Computed values

gaseous TeO2Br2, name: dibromodioxotellurium
functional: binary-encounter-Bethe (BEB) theory on G0W0 levels//ωB97X-D3(BJ)
remark: not checked against measurements
total cross section for ionization by electron impact at 100 eV: 14.2 Å²
total cross section for ionization by electron impact at 200 eV: 11.3 Å²
total cross section for ionization by electron impact at 500 eV: 6.61 Å²
total cross section for ionization by electron impact at 1000 eV: 3.99 Å²

gaseous NbF5(py), name: pentafluoro(pyridine)niobium
functional: binary-encounter-Bethe (BEB) theory on Hartree-Fock orbitals with an ωB97M-V threshold
remark: not checked against measurements
total cross section for ionization by electron impact at 100 eV: 18.0 Å²
total cross section for ionization by electron impact at 200 eV: 15.9 Å²
total cross section for ionization by electron impact at 500 eV: 10.2 Å²
total cross section for ionization by electron impact at 1000 eV: 6.40 Å²

gaseous MoO2ClBr, name: bromochlorodioxomolybdenum
functional: binary-encounter-Bethe (BEB) theory on G0W0 levels//ωB97X-D3(BJ)
remark: not checked against measurements
total cross section for ionization by electron impact at 100 eV: 13.8 Å²
total cross section for ionization by electron impact at 200 eV: 11.2 Å²
total cross section for ionization by electron impact at 500 eV: 6.71 Å²
total cross section for ionization by electron impact at 1000 eV: 4.10 Å²

gaseous (CH2SiH3)2, name: 1,4-disilabutane
functional: binary-encounter-Bethe (BEB) theory on G0W0 levels//ωB97X-D3(BJ)
remark: not checked against measurements
total cross section for ionization by electron impact at 100 eV: 13.9 Å²
total cross section for ionization by electron impact at 200 eV: 10.5 Å²
total cross section for ionization by electron impact at 500 eV: 5.90 Å²
total cross section for ionization by electron impact at 1000 eV: 3.51 Å²